Computed values

| crystal | space group | functional | result |
|---|---|---|---|
| VF4 | Pmna | r2SCAN+U+rVV10 | electron mass within layers 21 m_e; electron density of states mass 23 m_e; effective density of conduction states at 300 K 2.8e+21 per cm³; distance to the next conduction band of its spin 0.00 eV; hole mass 10 m_e; hole mass within layers 7.0 m_e |
| MnFeBr4 | C2/m | r2SCAN+U+rVV10 | electron mass within layers 1.5 m_e; electron density of states mass 2.3 m_e; effective density of conduction states at 300 K 8.8e+19 per cm³; distance to the next conduction band of its spin 0.81 eV; distance to the conduction bottom of the other spin 1.00 eV; hole mass 2.1 m_e |